Computed values

| crystal | case | method | remark | result |
|---|---|---|---|---|
| hydrogen-terminated germanium (110) with one Ge-H bond per top-layer atom | etch step (*Ge)(*GeH)2Ge• + C2F6(g) → (*Ge)(*GeH)2GeF + CF3(CF2)(g) (the dangling bond taking F from C2F6), 1.36 nm² slab model | HSE06-D3(BJ)//r2SCAN+rVV10 with a ωB97M-V cluster correction | r2SCAN+rVV10 missed its lab check on barriers; semilocal DFT tends to lower or remove radicals' barriers | activation barrier (from the adsorbed state) 1.73 eV; transition-state energy (relative to the separated reactants) 1.56 eV; reverse barrier (from the adsorbed products) 1.22 eV; overall barrier (largest rise from any state to a later one, desorption included) 1.73 eV |
| α-cristobalite SiO2 cut along the (101) plane and hydroxylated to 4.9 Q³ Si–OH groups per nm² | etch step (*O)SiF3 + HBr(g) → *OH + SiBrF3(g) (HBr breaking the last Si-O back bond; once the site has reacted with 2 HF), 1.63 nm² slab model | rev-vdW-DF2//r2SCAN+rVV10 | r2SCAN+rVV10 missed its lab check on barriers; a higher saddle may lie on the way; the saddle covers only a later part of the step | activation barrier (from the adsorbed state) 1.30 eV |